crystal & space group & system & functional & remark & surface energy [J/m2] \\
\hline
SnGeSeS (001) & P2$_1$/m, no. 11 & - & r2SCAN+rVV10 & - & 0.2 \\
Cs2SnO3 & Cmcm & (311) surface & r2SCAN & - & 0.4 \\
VW$_3$ (211) & Pm$\bar{3}$n, no. 223 & - & r2SCAN & - & 3.5 \\
Tl$_2$SrSb$_4$Si$_4$O$_{20}$ (0001) & P$\bar{3}$1m, no. 162 & - & r2SCAN+rVV10 & - & 0.1 \\
Ca$_3$OsN$_3$ (010) & Cmcm, no. 63 & - & r2SCAN & - & 0.7 \\
BiTeF (101) & P4/nmm, no. 129 & - & r2SCAN & - & 0.1 \\
Os2TiAl & P4/mmm & (001) surface & r2SCAN & - & 2.9 \\
GaRuO$_4$ (11$\bar{1}$) & P2$_1$/c, no. 14 & - & r2SCAN & - & 1.0 \\
Cu$_2$VTe$_2$ (01$\bar{1}$5) & R$\bar{3}$m, no. 166 & - & r2SCAN+rVV10 & - & 0.8 \\
PSe (102) & P2$_1$/c, no. 14 & - & r2SCAN+rVV10 & - & 0.1 \\
HfWC$_2$ (10$\bar{1}$4) & R$\bar{3}$m, no. 166 & - & r2SCAN & - & 1.6 \\
NaCuO$_2$ (104) & Amm2, no. 38 & - & r2SCAN+U & may be polar & 0.5 \\
KZnAlAs$_2$ (11$\bar{2}$0) & P3m1, no. 156 & - & r2SCAN+rVV10 & - & 0.6 \\
Fe$_3$Ge (111) & Pm$\bar{3}$m, no. 221 & - & r2SCAN & - & 1.8 \\
SiS2F12 & R-3m & (10-17) surface & r2SCAN+rVV10 & perhaps lowered by a distortion & 0.1 \\
Ca2CrRe2O12 & C2/c & (10-1) surface, no spin & r2SCAN & - & 0.3 \\
Er$_2$HfS$_5$ (10$\bar{1}$) & C2/m, no. 12 & - & r2SCAN+rVV10 & - & 0.7 \\
Sr3IrO6 & P21/c & (011) surface & r2SCAN & - & 1.1 \\
AgGaSnSiP4 & I-4 & (103) surface & r2SCAN & - & 0.8 \\
CsIn$_2$SbAs (102) & Pnma, no. 62 & - & r2SCAN+rVV10 & - & 0.4 \\
HgTe$_2$ (201) & Pa$\bar{3}$, no. 205 & - & r2SCAN+rVV10 & perhaps lowered by a distortion & 0.3 \\
LiCuTe (331) & F$\bar{4}$3m, no. 216 & - & r2SCAN & - & 0.6 \\
AgCdInS3 & Cm & (010) surface & r2SCAN+rVV10 & - & 0.5 \\
Be$_2$NiO$_3$ (310) & Cmc2$_1$, no. 36 & - & r2SCAN & - & 1.3 \\